## Bi4S3Te3, sheet
PBE results
valence band maximum below the vacuum level: 5.8 eV

## SnO2, sheet
r²SCAN results
valence band maximum below the vacuum level: 8.8 eV

## SSeZr in P3m1, #156, 2D sheet, 1-layer slab
LDA results
remark: doubtful
valence band maximum below the vacuum level: 5.9 eV

## ordered In₀.₈Ga₀.₂As in R3m, #160, (11-20) surface plane, 4.2 Å slab
PBEsol results
valence band maximum below the vacuum level: 5.2 eV